| compound | symmetry | functional | result |
|---|---|---|---|
| Mn4PaSnS8 | R3m | DFT-r2SCAN | d_NN(Mn–S) 2.36 Å; d_NN(Sn–S) 2.50 Å; d_NN(Pa–S) 2.63 Å |
| Cs₃Pu₂Cl₇ | No. 139 | r2SCAN+rVV10 | volume magnetization μ_0M 0.32 T; spin polarisation P(E_F) 99 % |
| Sr3TiNb2O9 | P-3m1 | r2SCAN+U | net magnetic moment μ 0.01 Bohr magnetons per atom |
| LiGaCr₄Se₈ | No. 216 | DFT-r2SCAN | electron density-of-states effective mass 0.12 m_0; effective DOS N_c (T = 300 K) 1.1e+18 cm⁻³; separation between the lowest conduction band and the next one of the same spin 1.31 eV; separation between E_c↑ and E_c↓ 0.55 eV; effective hole mass 4.1 m_0; hole DOS mass m_dh 7.0 m_0 |
| CoV₅(PO₄)₆ | No. 1 | r2SCAN+U shifted to the HSE06 gap | calculated energy difference ΔE (absorption onset minus band gap) 0.01 eV; absorption threshold for vertical transitions at α = 10 μm⁻¹ 0.72 eV; direct absorption coefficient at 589 nm 3.7 per μm; ideal PCE at 0.5 μm absorber thickness (direct transitions only) 17.1 % |
| Fe₂(OH)₃Cl | No. 12 | r2SCAN+U | mass per unit volume 3.20 g/cc |
| La₄CAs | No. 15 | DFT-r2SCAN | product of resistivity and electron mean free path along the least favourable axis 51.7 ×10⁻¹⁶ Ω m²; spin polarisation of the current 17 % |
| Sc₆Te₃Se₂S | No. 12 | DFT-r2SCAN | λ_dip (reflectance) 470 nm; reflectance at the dip minimum 25 % |